First-principles data

r²SCAN gives an ordered substitutional alloy with Y occupying 1/8 of the Al sites in aluminum nitride AlN (space group P6_3mc) (wurtzite-type, uncharged Al7YN8 cell in space group P3m1, [0001] tensile loading with all other stresses relaxed to zero) a shortest interatomic distance d(Al–N) at the highest stress for pairs that were neighbours before straining of 1.88 angstrom, a d_max(Al–N) at peak stress over pairs that are neighbors at zero strain of 2.32 angstrom, a shortest interatomic distance d(Y–N) at the highest stress for pairs that were neighbours before straining of 2.18 angstrom and a d_max(Y–N) at peak stress over pairs that are neighbors at zero strain of 2.34 angstrom.